| Formula | Symmetry | Case | Functional | Electron affinity χ [eV] |
|---|---|---|---|---|
| (001) monoclinic Rb2ZrCl2I4 surface | C2/m | 6.4 Å thick film | r2SCAN | 3.82 |